Simulation summary

formula  space group  case  method  remark  result
Al3Ga3N5P  Cm  neutral aluminum vacancy (next to 4 N), vs. pure elements, 36 atoms/cell  SevenNet-0 (machine-learned potential)  -  ΔE_f 4.22 eV
ZnHf2Si(010)  P21/m  9.2 Å thick  BEEF-vdW  -  WF 4.17 eV
Hf2Sn2PtSe10  Cm  sheet, 1 layer  HISS+SOC  -  ionisation energy 6.37 eV
Al3RhIr2Hf3(10-10)  P-62m  12.4 Å thick  PBEsol  -  N(E) within ~0.2 eV of E_F 0.646 states/eV per atom
Ni5GeSi  P4/mmm  bismuth substitutional on germanium, 1/4 substitution  PET-OMAD-S (machine-learned potential)  -  ΔE_sub 1.96 eV
ZnHg4Se2Te3(100)  Imm2  8.9 Å thick  r2SCAN  -  ionisation energy 5.21 eV
CoIrTi4  P4/mmm  tungsten substitutional on titanium (next to 4 Co, 1 Ir and 9 Ti), 1/16 substitution  PBEsol  -  N(E) within ~0.4 eV of E_F 0.699 states/eV per atom; total spin moment m_s of the cell 0.000 Bohr magnetons; maximum atom-resolved spin moment 0.000 Bohr magnetons; near-E_F spin polarization 2.94 %
Ga2ZnY3  P-3m1  -  LDA  doubtful: it includes the strain energy of another functional's geometry  formation energy from the elements -0.57 eV/atom
Ga2Sr5(100)  C2/c  9.0 Å thick  BEEF-vdW  -  N(E) within ~0.2 eV of E_F 1.181 states/eV per atom
AlIn2La6(10-10)  P-62m  14.6 Å thick  r2SCAN  -  surface energy γ 0.85 J m⁻²
NiRhMg4  P4/mmm  neutral nickel vacancy, supercell of 24 atoms  HSE06  -  N(E) within ~0.4 eV of E_F 0.338 states/eV per atom
δ′-Ti2N  -  germanium substitutional on titanium, 1/20 substitution  HSE06  -  N(E) within ~0.4 eV of E_F 0.353 states/eV per atom